First-principles data

1. TiN (space group Fm-3m), in shear on (110) along [001], other stresses relaxed: r2SCAN (remark: not checked against measurements; in r2SCAN an instability sets in before the peak) engineering shear strain at peak shear stress 38.5 %
2. silicon nitride (space group P6_3/m), β-Si3N4-type phase, (01-10)[2-1-10] slip system, shear with all other strains free to relax: r2SCAN (remark: not checked against measurements; the crystal gives way abruptly) engineering shear strain at peak shear stress 20.1 %
3. Pt (space group Fm-3m), in shear on (110) along [001], other stresses relaxed: r2SCAN (remark: not checked against measurements; a lower, probably false magnetic state was set aside; sensitive to the electronic smearing; in r2SCAN an instability sets in before the peak) engineering shear strain at peak shear stress 14 %
4. gallium nitride (space group P6_3mc), WZ, (11-22)[11-2-3] shear loading, other σij = 0: RPBE (remark: not checked against measurements) engineering shear strain at peak shear stress 24.5 %
5. iron (space group Im-3m), sheared along [1-10] on (110), cell otherwise free to relax: r2SCAN (remark: not checked against measurements; functionals differ widely for this metal) engineering shear strain at peak shear stress 24.5 %